At the r2SCAN+rVV10 on rescaled r2SCAN geometries level, interstitial N in NbC (space group Fm-3m) (under 1 bar of N2, if no compound forms) (remark: not checked against measurements; the defect's cell may have distorted, which slightly raises its energy) shows a log10 of the nitrogen solubility (atoms per host atom) at 100 °C of -51.8, a log10 of the nitrogen solubility (atoms per host atom) at 400 °C of -30.1 and a log10 of the nitrogen solubility (atoms per host atom) at 800 °C of -20.0. At the r2SCAN meta-GGA level, the N_i defect in Si3 Ti5 (space group #193) (under 1 bar each of NH3 and H2, if no compound forms) (remark: not checked against measurements; beyond the dilute limit, so only a formal value) shows a log10 of the nitrogen solubility (atoms per host atom) at 100 °C of 44.0, a log10 of the nitrogen solubility (atoms per host atom) at 400 °C of 24.6 and a log10 of the nitrogen solubility (atoms per host atom) at 800 °C of 15.8.